scalar-relativistic LDA predicts that the Mg–Re pair (neutral atoms, isolated) (lowest electronic state found, relative to the separate atoms) (remark: not checked against measurements; lacks spin-orbit coupling, which matters here) has an interaction energy (1.5 Å apart) of 13.15 eV, an interaction energy (1.6 Å apart) of 8.785 eV, an interaction energy (1.8 Å apart) of 3.780 eV, an interaction energy (2 Å apart) of 1.466 eV, an interaction energy (2.2 Å apart) of 0.375 eV and an interaction energy (2.4 Å apart) of -0.197 eV. scalar-relativistic CCSD(T) predicts that the Mn–Lu pair (neutral atoms, isolated) (lowest electronic state found, relative to the separate atoms) (remark: not checked against measurements) has an interaction energy (2.2 Å apart) of 0.726 eV. scalar-relativistic ωB97M-V predicts that an isolated pair of neutral S and Te atoms (lowest electronic state found, relative to the separate atoms) (remark: not checked against measurements; the basis may hold a barely bound electron too tightly) has an interaction energy (0.4 Å apart) of 2798.3 eV. scalar-relativistic CCSD(T) gives the Nb–Ir pair (neutral atoms, isolated) (lowest electronic state found, relative to the separate atoms) (remark: not checked against measurements; lacks spin-orbit coupling, which matters here; less sure, as one determinant describes the pair poorly) an interaction energy (2 Å apart) of -5.457 eV. scalar-relativistic PBE0 gives an isolated pair of neutral Sc and Tc atoms (lowest electronic state found, relative to the separate atoms) (remark: not checked against measurements) an interaction energy (0.25 Å apart) of 9414.8 eV, an interaction energy (0.3 Å apart) of 6267.2 eV, an interaction energy (0.35 Å apart) of 4242.5 eV, an interaction energy (0.4 Å apart) of 2942.8 eV, an interaction energy (0.45 Å apart) of 2113.5 eV and an interaction energy (0.5 Å apart) of 1555.3 eV. scalar-relativistic PBE0 gives the Li–Ga pair (neutral atoms, isolated) (lowest electronic state found, relative to the separate atoms) (remark: not checked against measurements) an interaction energy (0.7 Å apart) of 75.86 eV, an interaction energy (0.8 Å apart) of 46.73 eV, an interaction energy (0.9 Å apart) of 29.96 eV, an interaction energy (1 Å apart) of 19.97 eV, an interaction energy (1.1 Å apart) of 13.72 eV and an interaction energy (1.2 Å apart) of 9.592 eV. scalar-relativistic LDA predicts that the V–Mn pair (neutral atoms, isolated) (lowest electronic state found, relative to the separate atoms) (remark: not checked against measurements) has an interaction energy (0.5 Å apart) of 1039.3 eV, an interaction energy (0.6 Å apart) of 520.6 eV, an interaction energy (0.7 Å apart) of 269.7 eV, an interaction energy (0.8 Å apart) of 145.2 eV, an interaction energy (0.9 Å apart) of 79.59 eV and an interaction energy (1 Å apart) of 42.30 eV. scalar-relativistic PBE0 gives the Mn–Ru pair (neutral atoms, isolated) (lowest electronic state found, relative to the separate atoms) (remark: not checked against measurements) an interaction energy (2 Å apart) of -0.771 eV. scalar-relativistic ωB97M-V gives the Ar–Rb pair (neutral atoms, isolated) (lowest electronic state found, relative to the separate atoms) (remark: not checked against measurements) an interaction energy (1.1 Å apart) of 97.64 eV, an interaction energy (1.2 Å apart) of 69.51 eV, an interaction energy (1.3 Å apart) of 50.55 eV, an interaction energy (1.4 Å apart) of 37.45 eV, an interaction energy (1.5 Å apart) of 27.67 eV and an interaction energy (1.6 Å apart) of 20.35 eV. scalar-relativistic CCSD(T) predicts that the K–V pair (neutral atoms, isolated) (lowest electronic state found, relative to the separate atoms) (remark: not checked against measurements; less sure, as one determinant describes the pair poorly) has an interaction energy (2 Å apart) of 1.857 eV, an interaction energy (2.2 Å apart) of 0.879 eV, an interaction energy (2.4 Å apart) of 0.202 eV and an interaction energy (2.6 Å apart) of -0.212 eV. scalar-relativistic MP2 predicts that the Ca–Mn pair (neutral atoms, isolated) (lowest electronic state found, relative to the separate atoms) (remark: not checked against measurements; less sure, as one determinant describes the pair poorly) has an interaction energy (1.8 Å apart) of 5.444 eV, an interaction energy (2 Å apart) of 4.288 eV, an interaction energy (2.2 Å apart) of 2.507 eV, an interaction energy (2.4 Å apart) of 2.081 eV, an interaction energy (2.6 Å apart) of 1.435 eV and an interaction energy (2.8 Å apart) of 1.077 eV. scalar-relativistic MP2 gives the Be–Sn pair (neutral atoms, isolated) (lowest electronic state found, relative to the separate atoms) (remark: not checked against measurements) an interaction energy (0.9 Å apart) of 64.75 eV, an interaction energy (1 Å apart) of 42.70 eV, an interaction energy (1.1 Å apart) of 28.94 eV, an interaction energy (1.2 Å apart) of 19.94 eV, an interaction energy (1.3 Å apart) of 13.82 eV and an interaction energy (1.4 Å apart) of 9.542 eV. scalar-relativistic Hartree-Fock predicts that the Be–Na pair (neutral atoms, isolated) (lowest electronic state found, relative to the separate atoms) (remark: not checked against measurements) has an interaction energy (0.05 Å apart) of 9152.4 eV, an interaction energy (0.07 Å apart) of 5876.6 eV, an interaction energy (0.1 Å apart) of 3535.7 eV, an interaction energy (0.125 Å apart) of 2496.5 eV, an interaction energy (0.15 Å apart) of 1838.0 eV and an interaction energy (0.2 Å apart) of 1089.2 eV. scalar-relativistic CCSD(T) gives the Li–Cd pair (neutral atoms, isolated) (lowest electronic state found, relative to the separate atoms) (remark: not checked against measurements) an interaction energy (0.35 Å apart) of 848.8 eV, an interaction energy (0.4 Å apart) of 597.4 eV, an interaction energy (0.45 Å apart) of 432.7 eV, an interaction energy (0.5 Å apart) of 322.2 eV, an interaction energy (0.6 Å apart) of 191.6 eV and an interaction energy (0.7 Å apart) of 120.3 eV. scalar-relativistic LDA predicts that the Li–Lu pair (neutral atoms, isolated) (lowest electronic state found, relative to the separate atoms) (remark: not checked against measurements) has an interaction energy (1.5 Å apart) of 3.989 eV, an interaction energy (1.6 Å apart) of 2.721 eV, an interaction energy (1.8 Å apart) of 1.173 eV, an interaction energy (2 Å apart) of 0.297 eV, an interaction energy (2.2 Å apart) of -0.197 eV and an interaction energy (2.4 Å apart) of -0.428 eV. scalar-relativistic LDA predicts that the Tc–Hf pair (neutral atoms, isolated) (lowest electronic state found, relative to the separate atoms) (remark: not checked against measurements) has an interaction energy (0.35 Å apart) of 10318.5 eV, an interaction energy (0.4 Å apart) of 7054.5 eV, an interaction energy (0.45 Å apart) of 4930.7 eV, an interaction energy (0.5 Å apart) of 3458.6 eV, an interaction energy (0.6 Å apart) of 1811.5 eV and an interaction energy (0.7 Å apart) of 1022.3 eV. scalar-relativistic CCSD(T) gives an isolated pair of neutral Y and Xe atoms (lowest electronic state found, relative to the separate atoms) (remark: not checked against measurements) an interaction energy (1.5 Å apart) of 50.18 eV, an interaction energy (1.6 Å apart) of 35.88 eV, an interaction energy (1.8 Å apart) of 18.58 eV, an interaction energy (2.2 Å apart) of 5.078 eV, an interaction energy (2.4 Å apart) of 2.607 eV and an interaction energy (2.6 Å apart) of 1.342 eV. scalar-relativistic r²SCAN predicts that an isolated pair of neutral Co and Ba atoms (lowest electronic state found, relative to the separate atoms) (remark: not checked against measurements) has an interaction energy (0.7 Å apart) of 684.9 eV, an interaction energy (0.8 Å apart) of 406.7 eV and an interaction energy (0.9 Å apart) of 240.4 eV. scalar-relativistic MP2 gives an isolated pair of neutral F and As atoms (lowest electronic state found, relative to the separate atoms) (remark: not checked against measurements) an interaction energy (0.15 Å apart) of 9933.2 eV, an interaction energy (0.2 Å apart) of 5700.9 eV, an interaction energy (0.3 Å apart) of 2420.2 eV, an interaction energy (0.35 Å apart) of 1636.8 eV, an interaction energy (0.4 Å apart) of 1140.5 eV and an interaction energy (0.45 Å apart) of 817.4 eV. scalar-relativistic MP2 predicts that the Al–Pt pair (neutral atoms, isolated) (lowest electronic state found, relative to the separate atoms) (remark: not checked against measurements) has an interaction energy (0.6 Å apart) of 815.3 eV, an interaction energy (0.7 Å apart) of 481.6 eV and an interaction energy (0.8 Å apart) of 296.4 eV. scalar-relativistic r²SCAN gives the C–Pd pair (neutral atoms, isolated) (lowest electronic state found, relative to the separate atoms) (remark: not checked against measurements) an interaction energy (0.15 Å apart) of 9087.8 eV, an interaction energy (0.2 Å apart) of 5359.3 eV, an interaction energy (0.25 Å apart) of 3377.4 eV, an interaction energy (0.3 Å apart) of 2210.1 eV, an interaction energy (0.35 Å apart) of 1501.2 eV and an interaction energy (0.4 Å apart) of 1057.8 eV. scalar-relativistic r²SCAN predicts that the O–S pair (neutral atoms, isolated) (lowest electronic state found, relative to the separate atoms) (remark: not checked against measurements) has an interaction energy (0.35 Å apart) of 864.3 eV, an interaction energy (0.4 Å apart) of 615.1 eV, an interaction energy (0.45 Å apart) of 453.2 eV, an interaction energy (0.5 Å apart) of 344.6 eV, an interaction energy (0.6 Å apart) of 212.9 eV and an interaction energy (0.7 Å apart) of 123.5 eV. scalar-relativistic CCSD(T) predicts that the Ge–Pb pair (neutral atoms, isolated) (lowest electronic state found, relative to the separate atoms) (remark: not checked against measurements; lacks spin-orbit coupling, which matters here) has an interaction energy (1.8 Å apart) of 4.260 eV, an interaction energy (2 Å apart) of 0.397 eV, an interaction energy (2.2 Å apart) of -1.425 eV and an interaction energy (2.4 Å apart) of -2.104 eV. scalar-relativistic Hartree-Fock predicts that the Mo–Pb pair (neutral atoms, isolated) (lowest electronic state found, relative to the separate atoms) (remark: not checked against measurements) has an interaction energy (0.4 Å apart) of 7869.0 eV, an interaction energy (0.45 Å apart) of 5498.6 eV, an interaction energy (0.5 Å apart) of 3946.0 eV, an interaction energy (0.6 Å apart) of 2186.9 eV, an interaction energy (0.7 Å apart) of 1280.9 eV and an interaction energy (0.8 Å apart) of 764.3 eV. scalar-relativistic r²SCAN gives the Ar–Re pair (neutral atoms, isolated) (lowest electronic state found, relative to the separate atoms) (remark: not checked against measurements; lacks spin-orbit coupling, which matters here) an interaction energy (1.6 Å apart) of 12.35 eV, an interaction energy (1.8 Å apart) of 6.183 eV, an interaction energy (2 Å apart) of 3.118 eV, an interaction energy (2.2 Å apart) of 1.651 eV, an interaction energy (2.4 Å apart) of 0.931 eV and an interaction energy (2.6 Å apart) of 0.546 eV. scalar-relativistic MP2 gives the Pd–Os pair (neutral atoms, isolated) (lowest electronic state found, relative to the separate atoms) (remark: not checked against measurements; lacks spin-orbit coupling, which matters here; less sure, as one determinant describes the pair poorly) an interaction energy (1.8 Å apart) of 3.427 eV. scalar-relativistic LDA predicts that the C–F pair (neutral atoms, isolated) (lowest electronic state found, relative to the separate atoms) (remark: not checked against measurements) has an interaction energy (0.25 Å apart) of 836.0 eV, an interaction energy (0.3 Å apart) of 580.1 eV, an interaction energy (0.35 Å apart) of 416.6 eV, an interaction energy (0.4 Å apart) of 297.7 eV, an interaction energy (0.45 Å apart) of 210.8 eV and an interaction energy (0.5 Å apart) of 148.0 eV. scalar-relativistic MP2 gives an isolated pair of neutral Ag and Os atoms (lowest electronic state found, relative to the separate atoms) (remark: not checked against measurements; lacks spin-orbit coupling, which matters here) an interaction energy (1.1 Å apart) of 162.8 eV, an interaction energy (1.2 Å apart) of 103.5 eV, an interaction energy (1.3 Å apart) of 66.20 eV, an interaction energy (1.4 Å apart) of 42.35 eV, an interaction energy (1.5 Å apart) of 27.34 eV and an interaction energy (1.6 Å apart) of 17.76 eV. scalar-relativistic PBE0 predicts that the Si–K pair (neutral atoms, isolated) (lowest electronic state found, relative to the separate atoms) (remark: not checked against measurements) has an interaction energy (1 Å apart) of 82.41 eV, an interaction energy (1.1 Å apart) of 54.50 eV, an interaction energy (1.2 Å apart) of 36.07 eV, an interaction energy (1.3 Å apart) of 24.12 eV, an interaction energy (1.4 Å apart) of 16.39 eV and an interaction energy (1.5 Å apart) of 11.32 eV. scalar-relativistic CCSD(T) predicts that the Ru–In pair (neutral atoms, isolated) (lowest electronic state found, relative to the separate atoms) (remark: not checked against measurements) has an interaction energy (2 Å apart) of 1.194 eV, an interaction energy (2.2 Å apart) of -0.959 eV and an interaction energy (2.4 Å apart) of -1.666 eV. scalar-relativistic ωB97M-V predicts that the Zn–Pt pair (neutral atoms, isolated) (lowest electronic state found, relative to the separate atoms) (remark: not checked against measurements) has an interaction energy (0.8 Å apart) of 467.3 eV and an interaction energy (0.9 Å apart) of 282.9 eV. scalar-relativistic CCSD(T) gives the B–F pair (neutral atoms, isolated) (lowest electronic state found, relative to the separate atoms) (remark: not checked against measurements) an interaction energy (0.6 Å apart) of 69.78 eV, an interaction energy (0.7 Å apart) of 31.68 eV, an interaction energy (0.8 Å apart) of 11.46 eV, an interaction energy (0.9 Å apart) of 0.953 eV, an interaction energy (1 Å apart) of -4.303 eV and an interaction energy (1.1 Å apart) of -6.721 eV.